DFT results

4H-SiC (space group P63mc), interstitial Fe, net spin 3 μB at charge +1 and 2 μB at charge 0, in a metastable form at charge +1 | HSE06 (remark: such barriers missed their lab check, and real ones can be far lower) | non-radiative electron-capture barrier by Marcus theory, starting from charge state +1: 0.75 eV | Marcus activation energy for hole capture by the defect in charge state 0: 1.10 eV
aqueous cleavage of the Si-C bond of Si(OH)3-CH2NH2 (a cluster model of a low-k film, as made or after a plasma) by HF2⁻, extra explicit waters: 3, etchant: 1 M, mechanism: associative | B3LYP-D4/C-PCM (remark: this method missed its lab check; B3LYP-D4 and ωB97M-V disagree, so the saddle may be misplaced) | free energy rise between the two structures that determine the ωB97M-V barrier (25 °C): 134.7 kJ mol⁻¹
dissociation of adsorbed CH3I into CH3* and I* on Si-terminated C54 TiSi2(111) | harmonic transition-state theory on RPBE//rev-vdW-DF2 | log₁₀ of the forward rate constant kf (s⁻¹) at 200 °C: 5.3 | log₁₀ of the forward rate constant kf (s⁻¹) at 300 °C: 6.6 | log₁₀ of the forward rate constant kf (s⁻¹) at 400 °C: 7.5 | lg(k_rev/s⁻¹) at 300 °C, site-normalised, unit coverages: -2.6 | log10 of the reaction probability per gas-surface collision at 300 °C: -9.8
isolated neutral S–Te diatomic system, lowest-lying state found, measured from the free-atom dissociation limit | scalar-relativistic Hartree-Fock (remark: not checked against measurements) | V(r = 2.2 Å): -1.392 eV
B-doped silica glass with B/Si = 4/15 (simulated as Si30B8O72), reaction B-O + H2O → B-OH + H-O of one molecule with one B-O bond, in the product state for a representative 1.37 Å B–O bond, attacked B coordinated by 3 O, leaving O by 1 B and 1 Si at 130° to the bond | r²SCAN+rVV10 (remark: the glass is a bond-switching model) | net Bader charge of the boron atom under attack: 2.43 e | net atomic charge of the leaving O from Bader analysis: -1.47 e | atoms-in-molecules (AIM) net charge of the molecule's oxygen: -1.42 e | partial charge (Bader) on the transferred H: 0.66 e
C14 Laves phase CsNa2, relaxed using the r2SCAN functional | r²SCAN+SOC + Boltzmann transport with a constant mean free path (remark: the same calculation in r2SCAN missed its lab check) | nH(295 K) from the magnitude of the mean Hall coefficient: 1.13 ×10²² cm⁻³ | μ_Hall/ℓ (T = 295 K, MFP ℓ in nm): 1.50 cm2/V·s
RuSi (space group Pm-3m), cleavage fracture on (111) planes, cleaved between atomic layers 0.84 Å apart, one surface Ru-terminated and the other Si-terminated | r2SCAN | unrelaxed E_sep (opening δ = 1.4 Å): 3.354 J/m² | unrelaxed E_sep (opening δ = 1.9 Å): 4.033 J/m² | unrelaxed E_sep (opening δ = 2.6 Å): 4.441 J/m² | unrelaxed E_sep (opening δ = 3.6 Å): 4.648 J/m² | decohesion energy for complete rigid separation: 4.750 J/m²
(111) intrinsic stacking fault in a random fcc Ag0.917Cu0.083 alloy, no segregation | RPBE on r²SCAN geometries (remark: the same calculation in r2SCAN missed its lab check) | stacking fault energy (SFE): 12.3 mJ/m²